Calculated properties

Mg2PdNi (P4/mmm) by RPA@r2SCAN → ΔH$_{f}$ -0.43 eV atom⁻¹